Computed values

initially bare monoclinic HfO2(-111), after replacing 0.8 O per nm² by 2 Cl each, reaction O(surface) + Cl2(g) → 2 Cl(surface) + 1/2 O2(g), 1.31 nm² cell by r2SCAN+rVV10 (remark: not checked against measurements) => coverage-averaged reaction energy, 0 → this coverage -1.86 eV
gas-phase addition reaction of WOF₄ with H₂ giving WH(OH)F₄ by ωB97X-D3(BJ) => ΔS‡(298 K, 1 bar) relative to separated reactants on the singlet surface -109.5 J/(mol K), ΔZPE‡ (singlet, relative to separated reactants) 10.9 kJ mol⁻¹
amorphous WO₃ slab with a surface OH density of 4.1 per nm², modeling the native oxide on tungsten, H2O adsorbed on a full inhibitor layer of (dimethylamino)trimethylsilane (bound by SiMe3(NMe2) + H* → SiC3H9* + C2H7N; 2.7 per nm²), 1.46 nm² supercell by optB88-vdW//r2SCAN+rVV10 (remark: r2SCAN+rVV10 missed its lab check on layers' densities and losses; one patch of a glass that a learned potential made) => adsorption energy for molecular (undissociated) adsorption, negative if favourable -0.42 eV
amorphous InGaZnO4 of low density (4.75 g/cm³), In atom (bonded to 5 O; 2.97 Å from the defect) at an O vacancy (charge +2; the missing O was bonded to 1 Ga and 2 Zn; nearest metals Ga at 2.5 Å, Zn at 2.8 Å, Zn at 2.9 Å, In at 3.0 Å and Ga at 3.7 Å) by HSE06 on r2SCAN geometries (remark: such values missed their lab check, which had only other elements; a learned potential made the glass) => ¹¹⁵In quadrupole coupling C_Q (eQV_zz/h) -195 MHz
gas-phase reaction Hf(vinyl)(NMe2)3 → Hf(NMe2)3 + vinyl by a collision-limit estimate on CCSD(T)//PBE0-D3(BJ) (remark: not checked against measurements) => common logarithm of an upper bound on the high-pressure-limit rate constant in s⁻¹ at 200 °C -22.2, common logarithm of an upper bound on the high-pressure-limit rate constant in s⁻¹ at 300 °C -15.0, common logarithm of an upper bound on the high-pressure-limit rate constant in s⁻¹ at 400 °C -10.0
pristine α-Al₂O₃(0001), surface Al atom (bonded to 3 O, and to Cl of the adsorbate; 0.4 Å above the adsorbate-free surface's top heavy atom) beside reacted BCl3 (split into BCl2 (on Al and O) and Cl (on Al)), adsorbed at a surface density of 0.73 × 10¹⁴ per cm² by HSE06 ΔSCF on r2SCAN+rVV10 geometries (remark: its lab check passed, but had no case like this; other products may be lower) => Al 2p3/2 core-level shift with respect to the substrate line 0.83 eV
clean Ru(0001), band of the Ru-Mo stretch of Mo bonded to five F and three Ru (mixed with the skeletal bend at Mo bonded to five F and three Ru; motion of the slab's own bonds; one mode per cell) at the reacting site after the step MoF6 → MoF5* + F*, cell area 1.0 nm² by r2SCAN+rVV10 (remark: not checked against measurements; the product may have lower forms) => infrared band strength per cell for out-of-plane polarisation 6.7 km/mol
inward diffusion of O at the Al/Ir-terminated IrAl(110) surface, 2.0 O atoms/nm², from its most stable site on the surface to that up to 2.15 Å deep by BEEF-vdW on rescaled rev-vdW-DF2 geometries (remark: not checked against measurements) => Ea (overall, without ZPE) 3.65 eV
monoclinic P21/c HfO₂ doped with 6.25% Sn on the cation sites, polar-phase (001) in-plane lattice, ε∥ = +2%, this phase in its lowest-energy epitaxial orientation, single quasirandom Hf₃₀Sn₂O₆₄ supercell by r2SCAN (remark: not checked against measurements) => smallest pseudocubic lattice constant 5.125 Å, second-longest pseudocubic lattice parameter 5.128 Å, maximum pseudocubic lattice parameter 5.360 Å
gas-phase dissociative electron attachment e⁻ + InCl2(NEtMe) → InCl2⁻ + NEtMe by PBE0-D3(BJ)//ωB97X-D3(BJ) (remark: not checked against measurements) => thermochemical onset at 0 K -1.01 eV
uncovered (110) surface of TiO₂ in the rutile structure, reaction Ti* + TaCl5(g) → [1 Ta in Ti's place, with 1 Cl adsorbed]* + TiCl4(g) at a top Ti atom (originally bonded to 5 O), 1.15 nm² surface cell by rev-vdW-DF2//r2SCAN+rVV10 (remark: not checked against measurements; sensitive to the slab's thickness) => reaction energy ΔE of the surface conversion -0.92 eV
Hf₀.₅Zr₀.₅O₂, tetragonal, S.G. P42/nmc, zero external stress, random alloy modelled by one Hf₁₆Zr₁₆O₆₄ SQS by r2SCAN+rVV10 (remark: this method missed its lab check) => total energy difference with respect to the polar Pca2_1 polymorph 53.9 meV per formula unit
dissociation of adsorbed CH₃CH(CH₃)NC(CH₃)N into adsorbed CH₃C(CH₃)NC(CH₃)N and H on the Co/Si-terminated CoSi(100) surface by harmonic transition-state theory on RPBE//rev-vdW-DF2 => log10 of the forward rate constant in s⁻¹ at 200 °C 9.4, log10 of the forward rate constant in s⁻¹ at 300 °C 10.1, log10 of the forward rate constant in s⁻¹ at 400 °C 10.7, log10 of the reverse reaction rate per site in s⁻¹ at unit coverages and 300 °C 11.2
extra O atom at an interstitial site in a stack of monoclinic HfO₂(010) between W(110) electrodes, 1.6 Å from the outermost electrode layer at interface 2, areal density 9.4×10¹³ cm⁻² by PBEsol (remark: one site in one model) => number of electrons the electrode gains from the defect, from Bader analysis -0.86, net Bader charge of the O atom -1.26 e
beta-Si₃N₄, Oᵢ–P(Si) pair, charge 0, spin 1/2, about Cs symmetry, nucleus: P with 1 O at 1.49 Å and 3 N at 1.66 to 1.69 Å, part of the defect, 3.0 Å from the atom with the most spin by PBEsol on HSE06 geometries => net spin within the atom's Voronoi cell -0.001 electrons
(2×1)-reconstructed Si(100) surface with each dimer atom capped by a single H, etch step (*Si)2(*SiH)SiCl + HF(g) → (*Si)2SiClF + *SiH2 (HF breaking the Si-Si dimer bond), 1.18 nm² surface cell by RPBE//r2SCAN+rVV10 (remark: r2SCAN+rVV10 missed its lab check on barriers) => E(TS) − E(adsorbed reactants) 1.74 eV, ΔETS vs. isolated reactants 1.73 eV, backward barrier 2.36 eV
one In atom on suspended single-layer 1H-WSe₂ with one O substituting for Se on the upper side by RPBE on r2SCAN+rVV10 geometries (remark: the same calculation in r2SCAN+rVV10 missed its lab check) => binding energy at the most stable site, relative to the free atom (positive = bound) 0.36 eV, ETS − E_free atom for penetration through the sheet 5.60 eV, most favourable site energy, adatom on the perfect sheet taken as zero -0.26 eV, saddle-point energy for permeation through the sheet, relative to an adatom on the pristine sheet 5.70 eV
1.85 at.% B-substituted Ge (Fd-3m, impurity density 8.1×10²⁰ cm⁻³), neutral dopants arranged periodically, fixed undoped r2SCAN cell, without spin-orbit interaction, Ec evaluated at L by TASK on r2SCAN geometries (remark: not checked against measurements) => EV − EF 0.394 eV, EC − EF 1.135 eV
initially bare TiN(100), then modified (added Cl: 5.6 per nm²), recoil ejection of Cl from the surface, kick along the outward normal to the Cl atom, which has 1 Cl-Ti bond to the surface and is outermost, 0.71 nm² cell at 0 K, one trajectory after a recoil of 4.23 eV by r2SCAN molecular dynamics => maximum attractive force on the departing Cl atom 2.40 eV/Å, upward displacement of the Cl atom at maximum force 0.59 Å, polar ejection angle θ as the Cl clears the surface 0 deg, E_kin,∥(Cl) on clearing the surface 0.00 eV, slab kinetic energy as the Cl atom clears the surface 0.48 eV, maximum atomic displacement in the slab as the Cl atom clears the surface 0.23 Å
model SiOCH: methylated a-SiO₂, 2.8 Si-CH₃ nm⁻², 1.4 OH nm⁻², full inhibitor layer of hexamethyldisilazane (bound by SiMe3(NHSiMe3) + H* → SiC3H9* + SiC3H11N), surface cell area 1.45 nm², 0.7 molecules nm⁻² by r2SCAN+rVV10 (remark: another form might fill its gaps; one patch of a glass that a learned potential made; the slab may have a lower form) => slab HOMO energy vs. vacuum -7.04 eV, lowest unoccupied level of the slab relative to vacuum -1.19 eV
bcc Mo, Pd(Mo) center by PBEsol (remark: this method missed its lab check) => elastic dipole P, with Pij = P δij (positive for expansion of the host) -1.1 eV
the gas-phase dissociative ionization e⁻ + HfClBr3 → HfBr3⁺ + Cl + 2 e⁻ by PBE0-D3(BJ)//ωB97X-D3(BJ) (remark: not checked against measurements) => thermochemical onset at 0 K 12.72 eV
4H-SiC, Vac(C)–As(Si) pair, C(h) and Si(h) sites, M = 1 μB (q = +2) and 0 μB (q = +1) by r2SCAN (remark: such values missed their lab check) => structural relaxation energy of the q = +2 state from the atomic positions of the q = +1 state 0.42 eV, Huang–Rhys factor S for relaxation in charge state +2 from the geometry of charge state +1 9.3, effective phonon energy ħΩ in charge state +2, along the +2/+1 configuration coordinate 38 meV, structural relaxation energy of the q = +1 state from the atomic positions of the q = +2 state 0.41 eV, Huang–Rhys factor S for relaxation in charge state +1 from the geometry of charge state +2 8.8, effective phonon energy ħΩ in charge state +1, along the +2/+1 configuration coordinate 39 meV
the gas-phase reaction SrI2 → SrI + I by ωB97M-V//PBE0-D3(BJ) (remark: not checked against measurements) => ΔH_diss(298 K) of the bond 347.8 kJ mol⁻¹, ΔrG (298 K, 1 bar) 314 kJ mol⁻¹, ΔrG (500 K, 1 bar) 289 kJ mol⁻¹, ΔrG (700 K, 1 bar) 263 kJ mol⁻¹